{"compound": "alpha-cristobalite SiO2 (101) surface, single silanol coverage 4.9 /nm²", "system": "reaction O-BiCl2* + Sb(SiMe3)3 → O-BiCl(Sb(SiMe3)2)* + SiMe3Cl (ligand swap with a co-reactant; following O-H* + BiCl3 → O-BiCl2* + HCl; the grafted Bi is bonded to one O of the surface), cell cross-section 1.63 nm² parallel to the surface", "method": "RPBE//r2SCAN+rVV10", "remark": "not checked against measurements", "energy barrier measured from the adsorbed state [eV]": 0.85, "energy of the transition state above the separated reactants [eV]": 1.22, "reverse activation energy from the adsorbed products [eV]": 1.19, "overall reaction barrier, maximum energy rise from any state to a subsequent state, including product desorption [eV]": 1.22}